First-principles data

Task: estimate the HSE06 result for NaLiCu₂Te₂ (P2₁/m).
Answer: magnetic moment per atom 0.0 μB/atom

Q: What does r2SCAN give for Li2VP2 (P-3m1) (remark: the magnetic order is undecided)?
A: The magnetic moment per atom is 0.2 μB/atom.

Task: estimate the r²SCAN+rVV10 result for LaRhBe₄Si₂ (P4/mmm).
Answer: magnetic moment per atom 0.0 μB/atom

Q: What does optB86b-vdW give for SnNbS₂ (P6₃/mmc)?
A: The magnetic moment per atom is 0.0 μB/atom.

Q: What does PBEsol give for HfTc₂Al (Fm-3m)?
A: The magnetic moment per atom is 0.0 μB/atom.

Q: What does r2SCAN give for Zn2Si2As3P (Fmm2)?
A: The magnetic moment per atom is 0.0 μB/atom.

Q: What does r2SCAN give for Li₂NH (Pnma)?
A: The magnetic moment per atom is 0.0 μB/atom.

Task: estimate the r2SCAN result for BaPdAl₂ (Cmcm).
Answer: magnetic moment per atom 0.0 μB/atom

Q: What does PBEsol give for TcPtB (R-3m)?
A: The magnetic moment per atom is 0.0 μB/atom.

Q: What does r²SCAN+rVV10 give for Rb₂CuRhBr₆ (I4/m)?
A: The magnetic moment per atom is 0.0 μB/atom.

Q: What does r2SCAN give for SrMnAsF (P4/nmm)?
A: The magnetic moment per atom is 0.0 μB/atom.

Q: What does r²SCAN+rVV10 give for RbAgSe₄ (P2₁2₁2₁)?
A: The magnetic moment per atom is 0.0 μB/atom.

Q: What does r²SCAN+rVV10 give for Tl₂BaTe₄ (I422)?
A: The magnetic moment per atom is 0.0 μB/atom.

Q: What does r2SCAN give for Li₃VSe₄ (P-43m)?
A: The magnetic moment per atom is 0.0 μB/atom.

Task: estimate the r2SCAN result for MgPtSn (P6₃mc).
Answer: magnetic moment per atom 0.0 μB/atom

Q: What does r²SCAN+D4 give for AcCuOS (Cmme)?
A: The magnetic moment per atom is 0.0 μB/atom.